Calculated properties

formula, space group, functional, result
Gd2MgO2Se2, "P42/nmc, No. 137", r²SCAN shifted to the HSE06 gap, refractive index at 589 nm (across c) 2.43; refractive index at 589 nm (along c) 2.32
RbTlCl2F2, "Cmcm, No. 63", r²SCAN+rVV10 shifted to the HSE06 gap, refractive index at 589 nm (along a) 1.64; refractive index at 589 nm (along b) 1.87; refractive index at 589 nm (along c) 1.62
KCuUSe3, "Cmcm, No. 63", r²SCAN+rVV10 shifted to the HSE06 gap, refractive index at 589 nm (along a) 2.77; refractive index at 589 nm (along b) 2.36; refractive index at 589 nm (along c) 2.98
Al7S10, "R32, No. 155", r²SCAN shifted to the HSE06 gap, refractive index at 589 nm (across c) 2.20; refractive index at 589 nm (along c) 2.21
KBiIn2Cl6, "R3, No. 146", r²SCAN+rVV10 shifted to the HSE06 gap, refractive index at 589 nm (across c) 2.08; refractive index at 589 nm (along c) 2.07
TlAlV2O8, "C2/m, No. 12", r²SCAN shifted to the HSE06 gap, refractive index at 589 nm (along b) 2.11; refractive index at 589 nm (nearly perpendicular to the bc plane) 2.16; refractive index at 589 nm (at 7° from c) 2.24
K4La3CeTe8, "R-3m, No. 166", r²SCAN+rVV10 shifted to the HSE06 gap, refractive index at 589 nm (across c) 2.52; refractive index at 589 nm (along c) 2.34
Rb2TbSbTe4, "P2/m, No. 10", r²SCAN+rVV10 shifted to the HSE06 gap, refractive index at 589 nm (nearly perpendicular to the ab plane) 3.15; refractive index at 589 nm (at 3° from a) 4.27; refractive index at 589 nm (along b) 4.35
Rb4Te2S5, "Cm, No. 8", r²SCAN+rVV10 shifted to the HSE06 gap, refractive index at 589 nm (at 33° from a) 1.95; refractive index at 589 nm (at 23° from c) 2.18; refractive index at 589 nm (along b) 2.28
In4P6N12S, Cm, r²SCAN shifted to the HSE06 gap, refractive index at 589 nm (at 15° from a) 2.25; refractive index at 589 nm (along b) 2.40; refractive index at 589 nm (at 51° from c) 2.53
LiUO2(AsO4)·4H2O, "P4/n, No. 85", r²SCAN shifted to the HSE06 gap + spin-orbit coupling, refractive index at 589 nm (across c) 1.59; refractive index at 589 nm (along c) 1.68
Rb2BiF7, "C2/c, No. 15", r²SCAN shifted to the HSE06 gap, refractive index at 589 nm (at 19° from c) 1.54; refractive index at 589 nm (along b) 1.57; refractive index at 589 nm (at 17° from a) 1.58
CdRhPuO6, "P-31c, No. 163", r²SCAN shifted to the HSE06 gap, refractive index at 589 nm (across c) 3.23; refractive index at 589 nm (along c) 2.72
SrSmInBr6, "P-31c, No. 163", r²SCAN+rVV10 shifted to the HSE06 gap, refractive index at 589 nm (across c) 1.97; refractive index at 589 nm (along c) 1.95
NbIrS4, "Pmn21, No. 31", r²SCAN+rVV10 shifted to the HSE06 gap, refractive index at 589 nm (along a) 3.26; refractive index at 589 nm (along b) 3.80; refractive index at 589 nm (along c) 3.09
KCoFe(PO4)2, "P21/c, No. 14", r²SCAN+U shifted to the HSE06 gap, refractive index at 589 nm (nearly perpendicular to the bc plane) 1.73; refractive index at 589 nm (along b) 1.75; refractive index at 589 nm (at 4° from c) 1.77